{"compound": "cubic AlPd4 (001)", "space_group": "P213", "system": "6.6 Å thin film", "method": "r²SCAN", "work function [eV]": 4.67}
{"compound": "tetragonal ScCaSe2", "space_group": "P4/nmm", "method": "HSE06", "remark": "doubtful: it includes the strain energy of another functional's geometry", "formation energy per atom [eV per atom]": -1.92}